At the transition-state theory on r2SCAN+rVV10 level, bis(acetylacetonato)dicarbonylruthenium adsorbed on a full inhibitor layer of acetic acid (bound by AcOH + OH* → C2H3O2* + H2O; 3.4 per nm²) on amorphous SiO2 with 4.1 OH per 100 Å² of surface (supercell area 1.45 nm², p_gas = 10 Pa) (remark: not checked against measurements; crowded by its periodic images; one patch of a glass that a learned potential made; the slab has a lower form; with estimated vibrations) shows a log10 of the equilibrium fractional coverage by the intact molecule at 250 °C, ignoring reactions of -5.5.